Simulation summary

| Formula | System | Theory | Remark | Binding energy offset of the zinc 2p3/2 photoemission peak from the substrate's own peak [eV] |
|---|---|---|---|---|
| hydroxyl-covered wurtzite-type ZnO(0001) bearing 5.6 bridge-bonded OH groups per square nanometer | surface Zn atom (bonded to 4 O, and to N of the adsorbate; 1.1 Å below the adsorbate-free surface's top heavy atom) beside the adsorbed product of the step O-H* + Sn(iPr)(NMe2)3 → O-Sn(iPr)(NMe2)2* + HNMe2, 0.92 nm⁻² coverage | HSE06 ΔSCF on r2SCAN+rVV10 geometries | its lab check passed, but had no case like this; the slab has an unscreened polarization field; the slab's own field lowers the top's lines by roughly 0.2 eV against the substrate's; the product may have lower forms | -0.06 |